Calculated properties

Formula	Space group	Functional	Result
Ti3Rh2Pt	P4/mmm	DFT-r2SCAN	states at Fermi level with spin-orbit coupling 0.90 per eV per atom; cohesive energy with spin-orbit coupling 5.77 eV/atom
spinel Yb2MnSe4	-	r²SCAN+rVV10	states at Fermi level with spin-orbit coupling 0.74 per eV per atom
Y2Ir4Ga3Ge	P-4m2	DFT-r2SCAN	states at Fermi level with spin-orbit coupling 0.47 per eV per atom
Sr2Ag4InSn3	P-4m2	DFT-r2SCAN	states at Fermi level with spin-orbit coupling 0.41 per eV per atom
Rh6PtAl	No. 12	DFT-r2SCAN	states at Fermi level with spin-orbit coupling 1.11 per eV per atom; cohesive energy with spin-orbit coupling 5.31 eV/atom
SrLa4Sb5	Immm	r²SCAN+rVV10	states at Fermi level with spin-orbit coupling 0.38 per eV per atom
Mg8PtSn2	No. 71	DFT-r2SCAN	states at Fermi level with spin-orbit coupling 0.27 per eV per atom
Sc2Mg2AgAu2Zn	No. 115	DFT-r2SCAN	states at Fermi level with spin-orbit coupling 0.52 per eV per atom